formula & symmetry & case & method & result \\
\hline
SrFe2PbO6 & P4/mmm & - & PET-OMat-S (machine-learned potential) & c44 87.06 GPa; Poisson's ratio (Hill) 0.250; polycrystalline longitudinal sound velocity 5.760 km/s; speed of sound (shear waves, polycrystal) 3.324 km/s; Debye temperature Θ_D from the average sound velocity 479.6 K \\
MnBiTe3 & C2/m & - & DFT-LDA & formation enthalpy -0.05 eV atom⁻¹ \\
thallium titanium selenide (TlTi₅Se₈) & #12 & - & DFT (PBE) & minimum first-shell distance around Tl 3.488 angstrom; longest Tl–neighbour distance in the first coordination sphere 3.582 angstrom \\
lead zirconium titanium oxide (Pb₃ZrTi₂O₉) & #99 & +2.25% biaxial strain in the (001) plane & DFT (PBE) & m_e* 0.92 m0 \\
2H-CuAlO₂ & - & +1% biaxial strain in the (0001) plane & PBE+D4+U & calculated E_g 2.30 eV \\
barium silver antimonide (Ba₂AgSb) & #225 & +3% biaxial strain in the (001) plane & DFT (PBEsol) & lowest q = 0 optical phonon frequency ν_opt (minus sign if imaginary) 47.50 cm^-1 \\
Ge2Si3 & Cm & - & DFT (PBE) & mean atomic volume 21.8 Å³ per atom \\
La₂MoN₂O₂ & #187 & at 2.5 GPa & DFT (PBEsol) & D(E) averaged from about 0.2 eV below to about 0.2 eV above E_F 0.272 states/eV per atom; maximum local spin moment 0.850 μ_B \\
gallium aluminum antimonide (GaAl₂Sb₃) & #44 & +1% uniaxial strain along [010] & AM05 & m_e* 0.05 m0 \\
Ta-W-Pt compound Ta₃W₂Pt₅ & #123 & -0.75% biaxial strain in the (001) plane & PBE+rVV10L & D(E) averaged from about 0.2 eV below to about 0.2 eV above E_F 0.706 states/eV per atom; elastic strain energy 2.705 meV per atom; mean biaxial stress (tension positive) -3.510 GPa \\
cadmium zinc sulfide (CdZnS₂) & #115 & - & PBE0 & calculated min. direct gap 3.337 eV \\
γ-TiH & #131 & - & PET-OMAD-S (machine-learned potential) & lowest q = 0 optical phonon frequency ν_opt (minus sign if imaginary) 197.5 cm^-1 \\
Ge₂PbC₃ & #156 & -1.5% uniaxial strain along [0001] & r2SCAN meta-GGA & mean atomic volume 14.3 Å³ per atom \\
AgPO₂H₂ & #12 & - & r2SCAN+rVV10 & calculated E_g 2.43 eV \\
Cd2MgZnTe4 & Aem2 & - & DFT (PBE) & formation enthalpy -0.55 eV atom⁻¹ \\
hexagonal BN & - & +0.75% uniaxial strain along [0001] & rev-vdW-DF2 & elastic strain energy -0.006 meV per atom; σ_uniaxial (tensile > 0) 0.258 GPa \\